Simulation summary

LAK on r2SCAN geometries gives an O atom (bonded to 4 In; 3.42 Å from the defect) at interstitial H (charge -1; as a hydroxyl; nearest metals In at 2.3 Å, In at 2.6 Å, In at 2.7 Å, In at 2.9 Å and In at 3.0 Å) in In2O3 in the amorphous state (remark: such values missed their lab check; a learned potential made the glass; metals trap two of the electrons, and in HSE06 such forms are almost never as stable as charge +1; includes a lasting rearrangement of the glass) a C_Q (e²qQ/h) of ¹⁷O of -2.12 MHz.
r²SCAN gives an O atom (bonded to 1 Ga and 3 Zn; 3.78 Å from the defect) at an O vacancy holding two H (charge +2; as one H on metal and a hydroxyl; the missing O was bonded to 2 Ga and 1 Zn; nearest metals Ga at 1.9 Å, Ga at 1.9 Å, Ga at 2.9 Å, Zn at 3.0 Å and Zn at 3.3 Å) in amorphous Ga-Zn oxide (Ga:Zn = 1:2) (remark: such values missed their lab check; a learned potential made the glass) a C_Q (e²qQ/h) of ¹⁷O of 2.83 MHz and a η (EFG) of 0.69.
r²SCAN gives an O atom (bonded to 2 Ga and 1 Zn; 2.79 Å from the defect) at an O vacancy (charge +2; the missing O was bonded to 2 Ga and 1 Zn; nearest metals Zn at 2.1 Å, Ga at 2.4 Å, Ga at 2.6 Å, Ga at 2.9 Å and Ga at 3.2 Å) in amorphous gallium zinc oxide with an atomic Ga:Zn ratio of 5:1 (remark: such values missed their lab check; a learned potential made the glass) a C_Q (e²qQ/h) of ¹⁷O of 5.55 MHz and a η (EFG) of 0.55.
HSE06 on r2SCAN geometries predicts that an O atom (bonded to 3 Ga at 1.89 to 1.94 Å) in Ga2O3 in the amorphous state (melt-quench model no. 6, without defects) (remark: such values missed their lab check; a learned potential made the glass) has a C_Q (e²qQ/h) of ¹⁷O of 6.03 MHz.
HSE06 on r2SCAN geometries gives an O atom (bonded to 3 In and 1 Zn; 3.49 Å from the defect) at interstitial H (charge +1; as a hydroxyl; nearest metals Ga at 2.2 Å, Zn at 2.4 Å, Zn at 2.6 Å, Ga at 2.9 Å and In at 2.9 Å) in a-InGaZnO (In:Ga:Zn = 2:1:3) (remark: such values missed their lab check; a learned potential made the glass) a C_Q (e²qQ/h) of ¹⁷O of 3.85 MHz.
HSE06 on r2SCAN geometries predicts that an O atom (bonded to 2 In and 1 Ga; 3.11 Å from the defect) at interstitial H (charge -1; as H on metal; nearest metals In at 1.9 Å, In at 1.9 Å, In at 2.8 Å, Ga at 3.0 Å and Ga at 3.1 Å) in a-InGaZnO (In:Ga:Zn = 2:3:1) (remark: such values missed their lab check; a learned potential made the glass; usually not the lowest form at this charge; includes a lasting rearrangement of the glass) has a C_Q (e²qQ/h) of ¹⁷O of 5.33 MHz.
LAK on r2SCAN geometries predicts that an O atom (bonded to 1 In and 2 Ga; 3.75 Å from the defect) at an O vacancy (charge +2; the missing O was bonded to 1 In and 2 Ga; nearest metals In at 2.2 Å, Ga at 2.4 Å, Ga at 2.8 Å, Ga at 2.9 Å and Zn at 3.0 Å) in a-InGaZnO (In:Ga:Zn = 1:3:2) (remark: such values missed their lab check; a learned potential made the glass) has a C_Q (e²qQ/h) of ¹⁷O of 5.08 MHz.
r²SCAN predicts that an O atom (bonded to 1 Ga and 2 Zn at 1.84 to 2.02 Å) in a-InGaZnO (In:Ga:Zn = 1:4:1) (melt-quench model no. 3, without defects) (remark: such values missed their lab check; a learned potential made the glass) has a C_Q (e²qQ/h) of ¹⁷O of 3.36 MHz and a η (EFG) of 0.85.
LAK on r2SCAN geometries gives an O atom (bonded to 3 Ga; 3.41 Å from the defect) at interstitial H (charge -1; as a hydroxyl; nearest metals Ga at 2.6 Å, In at 2.7 Å, Ga at 2.8 Å, Ga at 3.1 Å and Ga at 3.2 Å) in amorphous indium gallium oxide with an atomic In:Ga ratio of 1:5 (remark: such values missed their lab check; a learned potential made the glass; metals trap two of the electrons, and in HSE06 such forms are almost never as stable as charge +1; includes a lasting rearrangement of the glass) a C_Q (e²qQ/h) of ¹⁷O of 5.69 MHz.
r²SCAN gives an O atom (bonded to 4 In at 2.08 to 2.37 Å) in amorphous indium gallium oxide with an atomic In:Ga ratio of 2:1 (melt-quench model no. 4, without defects) (remark: such values missed their lab check; a learned potential made the glass) a C_Q (e²qQ/h) of ¹⁷O of 2.19 MHz and a η (EFG) of 0.41.
r²SCAN gives an O atom (bonded to 4 In; 2.47 Å from the defect) at interstitial H (charge +1; as a hydroxyl; nearest metals In at 2.4 Å, In at 2.6 Å, In at 2.6 Å, In at 2.8 Å and In at 2.9 Å) in amorphous indium gallium oxide with an atomic In:Ga ratio of 3:1 (remark: such values missed their lab check; a learned potential made the glass) a C_Q (e²qQ/h) of ¹⁷O of -1.94 MHz and a η (EFG) of 0.49.
LAK on r2SCAN geometries predicts that an O atom (bonded to 3 In and 1 Zn; 3.84 Å from the defect) at an O vacancy holding one H (charge +1; as H on metal; the missing O was bonded to 1 Ga and 3 Zn; nearest metals Zn at 1.7 Å, Zn at 2.1 Å, Ga at 2.7 Å, Zn at 2.7 Å and Ga at 3.5 Å) in amorphous In-Ga-Zn oxide (In:Ga:Zn = 1:3:6) (remark: such values missed their lab check; a learned potential made the glass) has a C_Q (e²qQ/h) of ¹⁷O of 4.28 MHz.
r²SCAN gives an O atom (bonded to 2 In and 2 Zn; 3.35 Å from the defect) at an O vacancy (charge 0; the missing O was bonded to 2 In and 2 Zn; nearest metals Zn at 1.7 Å, In at 2.1 Å, In at 2.1 Å, Zn at 2.7 Å and Zn at 3.3 Å) in amorphous In-Zn oxide (In:Zn = 1:2) (remark: such values missed their lab check; a learned potential made the glass; it may ionize in a larger cell) a C_Q (e²qQ/h) of ¹⁷O of -1.37 MHz and a η (EFG) of 0.72.
r²SCAN gives an O atom (bonded to 1 In and 3 Ga at 1.93 to 2.15 Å) in amorphous indium gallium oxide with an atomic In:Ga ratio of 1:2 (melt-quench model no. 4, without defects) (remark: such values missed their lab check; a learned potential made the glass) a C_Q (e²qQ/h) of ¹⁷O of 1.69 MHz and a η (EFG) of 0.73.
HSE06 on r2SCAN geometries gives an O atom (bonded to 3 Zn at 1.89 to 1.91 Å) in amorphous gallium zinc oxide with an atomic Ga:Zn ratio of 1:1 (melt-quench model no. 3, without defects) (remark: such values missed their lab check; a learned potential made the glass) a C_Q (e²qQ/h) of ¹⁷O of 5.40 MHz.
r²SCAN predicts that an O atom (bonded to 3 In; 2.75 Å from the defect) at an O vacancy holding one H (charge +1; as H on metal; the missing O was bonded to 4 In; nearest metals In at 2.0 Å, In at 2.2 Å, In at 2.2 Å, In at 2.3 Å and Ga at 3.3 Å) in amorphous In-Ga-Zn oxide (In:Ga:Zn = 3:2:1) (remark: such values missed their lab check; a learned potential made the glass) has a C_Q (e²qQ/h) of ¹⁷O of 6.27 MHz and a η (EFG) of 0.24.
HSE06 on r2SCAN geometries gives an O atom (bonded to 2 Ga and 1 Zn; 3.19 Å from the defect) at interstitial H (charge -1; as H on metal; nearest metals Zn at 1.6 Å, Ga at 1.9 Å, Ga at 2.9 Å, Ga at 2.9 Å and Ga at 3.0 Å) in amorphous Ga-Zn oxide (Ga:Zn = 2:1) (remark: such values missed their lab check; a learned potential made the glass; usually not the lowest form at this charge) a C_Q (e²qQ/h) of ¹⁷O of 5.72 MHz.
LAK on r2SCAN geometries predicts that an O atom (bonded to 3 Ga and 1 Zn; 2.43 Å from the defect) at an O vacancy holding one H (charge -1; as H on metal; the missing O was bonded to 2 In and 1 Zn; nearest metals In at 1.8 Å, In at 1.9 Å, Zn at 2.2 Å, Ga at 2.8 Å and Ga at 3.0 Å) in amorphous InGaZnO4 (remark: such values missed their lab check; a learned potential made the glass; the structure isn't a minimum in HSE06; it may ionize in a larger cell; metals trap two of the electrons, and in HSE06 such forms are almost never as stable as charge +1) has a C_Q (e²qQ/h) of ¹⁷O of 3.54 MHz.
r²SCAN predicts that an O atom (bonded to 1 In, 2 Ga and 1 Zn at 1.86 to 2.35 Å) in a-InGaZnO (In:Ga:Zn = 1:2:1) (melt-quench model no. 8, without defects) (remark: such values missed their lab check; a learned potential made the glass) has a C_Q (e²qQ/h) of ¹⁷O of 1.96 MHz and a η (EFG) of 0.76.
r²SCAN gives an O atom (bonded to 1 In and 3 Zn; to 4 Zn without the defect; 1.91 Å from the defect) at interstitial H (charge -1; as a hydroxyl; nearest metals Zn at 2.3 Å, Zn at 2.3 Å, Zn at 2.6 Å, In at 2.6 Å and In at 2.6 Å) in amorphous indium zinc oxide with an atomic In:Zn ratio of 1:5 (remark: such values missed their lab check; a learned potential made the glass; metals trap two of the electrons, and in HSE06 such forms are almost never as stable as charge +1) a C_Q (e²qQ/h) of ¹⁷O of -2.24 MHz and a η (EFG) of 0.85.
HSE06 on r2SCAN geometries predicts that an O atom (bonded to 3 In and 1 Zn; 2.94 Å from the defect) at an O vacancy (charge 0; the missing O was bonded to 1 In and 2 Zn; nearest metals Zn at 1.6 Å, Zn at 1.6 Å, In at 1.8 Å, In at 3.1 Å and In at 3.6 Å) in amorphous indium zinc oxide with an atomic In:Zn ratio of 5:1 (remark: such values missed their lab check; a learned potential made the glass) has a C_Q (e²qQ/h) of ¹⁷O of 2.14 MHz.
r²SCAN predicts that an O atom (bonded to 4 In; 3.09 Å from the defect) at an O vacancy holding two H (charge +2; as one H on metal and a hydroxyl; the missing O was bonded to 4 In; nearest metals In at 2.1 Å, In at 2.3 Å, In at 2.3 Å, In at 2.7 Å and Zn at 3.7 Å) in amorphous indium zinc oxide with an atomic In:Zn ratio of 2:1 (remark: such values missed their lab check; a learned potential made the glass) has a C_Q (e²qQ/h) of ¹⁷O of 2.24 MHz and a η (EFG) of 0.47.
r²SCAN gives an O atom (bonded to 3 In; 2.80 Å from the defect) at an O vacancy holding one H (charge +1; as H on metal; the missing O was bonded to 4 In; nearest metals In at 2.1 Å, In at 2.1 Å, In at 2.5 Å, In at 2.9 Å and Zn at 3.7 Å) in a-InGaZnO (In:Ga:Zn = 10:1:1) (remark: such values missed their lab check; a learned potential made the glass; the sign means little, as η is near 1) a C_Q (e²qQ/h) of ¹⁷O of 3.02 MHz and a η (EFG) of 0.93.
HSE06 on r2SCAN geometries gives an O atom (bonded to 4 Zn; 3.42 Å from the defect) at interstitial H (charge -1; as a hydroxyl; nearest metals Zn at 2.5 Å, Zn at 2.5 Å, Zn at 2.5 Å, Zn at 2.8 Å and Ga at 3.2 Å) in amorphous In-Ga-Zn oxide (In:Ga:Zn = 1:1:4) (remark: such values missed their lab check; a learned potential made the glass; it may ionize in a larger cell; metals trap two of the electrons, and in HSE06 such forms are almost never as stable as charge +1; the sign means little, as η is near 1) a C_Q (e²qQ/h) of ¹⁷O of 2.54 MHz.